Simulation summary

Calculations on HfTaNbC3 [Imm2] with GGA-PBEsol yield a density of states within about 0.2 eV of the Fermi level of 0.292 states/eV per atom.